First-principles data

At the r2SCAN level, tetragonal Cu2HgPbS4 (No. 121) (+2% equibiaxial strain in (001)) shows a strain normal to the (001) plane of -2.817 %.
According to r2SCAN, VCrNi8 (P4/m) (-1.2% biaxial strain in the (001) plane) has a strain normal to the (001) plane of 1.511 %.
According to r2SCAN, tetragonal TaMo4 (No. 87) (+2.4% equibiaxial strain in (001)) has a strain normal to the (001) plane of -1.512 %.
According to r2SCAN, tetragonal MnCuZn6 (No. 123) (+1% equibiaxial strain in (001)) has a strain normal to the (001) plane of -1.466 %.
At the r2SCAN level, tetragonal MnAg2AuS4 (No. 121) (-0.5% equibiaxial strain in (001)) shows a strain normal to the (001) plane of 0.900 %.
According to r2SCAN, tetragonal LiYS2 (No. 141) (+1.6% equibiaxial strain in (001)) has a strain normal to the (001) plane of -1.211 %.
According to r2SCAN, tetragonal Ta5Rh (No. 123) (+1% equibiaxial strain in (001)) has a strain normal to the (001) plane of -1.080 %.
According to r2SCAN, tetragonal TaNbCo2Si2 (No. 115) (-0.75% equibiaxial strain in (001)) has a strain normal to the (001) plane of 0.540 %.
At the r2SCAN level, tetragonal SnGe4C (No. 119) (-0.75% equibiaxial strain in (001)) shows a strain normal to the (001) plane of 0.603 %.
According to r2SCAN, tetragonal Ca4AuCu (No. 97) (+2% equibiaxial strain in (001)) has a strain normal to the (001) plane of -1.593 %.
According to r2SCAN, tetragonal YZn2Ge (No. 123) (+0.8% equibiaxial strain in (001)) has a strain normal to the (001) plane of -0.441 %.
According to r2SCAN, Ti4RuPd (P4/mmm) (-2% biaxial strain in the (001) plane) has a strain normal to the (001) plane of 2.361 %.
According to r2SCAN, tetragonal BaInGa3 (No. 119) (+1% equibiaxial strain in (001)) has a strain normal to the (001) plane of -0.796 %.
At the r2SCAN level, tetragonal Sc2InN3 (No. 139) (+2.25% equibiaxial strain in (001)) shows a strain normal to the (001) plane of -1.599 %.
According to r2SCAN, tetragonal SnSi7 (No. 115) (-1.2% equibiaxial strain in (001)) has a strain normal to the (001) plane of 0.901 %.
According to r2SCAN, SnGeSi4 (I-4m2) (-1.5% biaxial strain in the (001) plane) has a strain normal to the (001) plane of 1.122 %.
At the r2SCAN level, tetragonal CaPdAl6 (No. 123) (-1.6% equibiaxial strain in (001)) shows a strain normal to the (001) plane of 1.755 %.
At the r2SCAN level, tetragonal LaOsSi3 (No. 107) (-3% equibiaxial strain in (001)) shows a strain normal to the (001) plane of 2.114 %.
According to r2SCAN, Si3GeSn2 (I-4m2) (+1% biaxial strain in the (001) plane) has a strain normal to the (001) plane of -0.796 %.
At the r2SCAN level, TaNO (I41md) (-1.5% biaxial strain in the (001) plane) shows a strain normal to the (001) plane of 2.210 %.
According to r2SCAN, orthorhombic NH4At (No. 44) (+1% equibiaxial strain in (001)) has a strain normal to the (001) plane of -0.882 %.
According to r2SCAN, tetragonal zinc germanium nitride (No. 122) (-0.5% equibiaxial strain in (001)) has a strain normal to the (001) plane of 0.548 %.
At the PBEsol level, tetragonal MnFe2Ni (No. 139) (+2% equibiaxial strain in (001)) (remark: doubtful) shows a strain normal to the (001) plane of -1.940 %.
At the r2SCAN level, tetragonal MgCdPt2In2 (No. 115) (+1% equibiaxial strain in (001)) shows a strain normal to the (001) plane of -1.094 %.